Q: What does BEEF-vdW give for a (110)-oriented surface of Ag2V3 (space group I4/mmm) (6.4-Å-thick slab) (remark: doubtful: it includes the strain energy of another functional's geometry)?
A: The specific surface energy is 1.7 J/m².